formula  case  method  remark  lower limit of log10 r_uptake(Cu(111)) − log10 r_uptake(SiO₂) at 150 °C  lower limit of log10 r_uptake(Cu(111)) − log10 r_uptake(SiO₂) at 250 °C  upper bound on log10 of the uptake-rate ratio, Cu(111) to SiO₂, at 150 °C  upper bound on log10 of the uptake-rate ratio, Cu(111) to SiO₂, at 250 °C
bare Cu(111) as against amorphous SiO₂ with 4.1 × 10¹⁴ OH/cm²  initial uptake of (cyclopentadienyl)tris(dimethylamido)hafnium after the inhibitor benzenethiol (100 Pa; a full layer wherever it stays), precursor at 10 Pa  transition-state theory on rev-vdW-DF2//r²SCAN+rVV10 (no better than guessing on published processes)  this method missed its lab check on sticking probabilities; first steps on ideal surfaces, not a film's selectivity; one patch of a glass that a learned potential made; the limits are for a further step that takes 1 s or no time; the slab has a lower form; this approach missed its lab check on selectivity; uptake on Cu(111) is rough  -41.0  -34.4  -18.0  -15.8